First-principles data

zirconium(I) chloride (ZrCl), sulfur-for-chlorine substitution in a sheet, with 25% sulfur; WC (remark: doubtful); density of states within about 0.4 eV of the Fermi level: 0.385 states/eV per atom
Na2In3SnPb2 (Pmmm, no. 47); DFT (r2SCAN); density of states within about 0.4 eV of the Fermi level: 0.470 states/eV per atom
YHfC4 (Pmmm, no. 47); DFT-PBEsol; density of states within about 0.4 eV of the Fermi level: 0.200 states/eV per atom
Co3S4 (I41/amd); WC; density of states within about 0.4 eV of the Fermi level: 0.613 states/eV per atom
Ti2CN (R-3m, no. 166), neutral antisite nitrogen on the carbon sublattice, supercell size: 28 atoms; DFT-PBEsol; density of states within about 0.4 eV of the Fermi level: 0.321 states/eV per atom
Ru3Rh2NiAl6 (C2/m, no. 12); AM05; density of states within about 0.4 eV of the Fermi level: 0.261 states/eV per atom
Li2IrIn (F-43m, no. 216), neutral iridium monovacancy, supercell size: 32 atoms; WC; density of states within about 0.4 eV of the Fermi level: 0.346 states/eV per atom
ScCd3 (P63/mmc), Lu substituting for Sc, 1 in 6; DFT-PBEsol; density of states within about 0.4 eV of the Fermi level: 0.558 states/eV per atom
CuZnSTe (R3m, no. 160), antimony-for-zinc substitution, with 25% antimony; DFT (r2SCAN); density of states within about 0.4 eV of the Fermi level: 0.408 states/eV per atom
TiTa3C4 (Pmmm, no. 47); DFT-PBE; density of states within about 0.4 eV of the Fermi level: 0.309 states/eV per atom
Hf2TiNb2C2N3 (Imm2); r2SCAN+rVV10; density of states within about 0.4 eV of the Fermi level: 0.385 states/eV per atom
PdZn (R-3m, no. 166), neutral zinc monovacancy, supercell size: 32 atoms; DFT-PBE; density of states within about 0.4 eV of the Fermi level: 0.372 states/eV per atom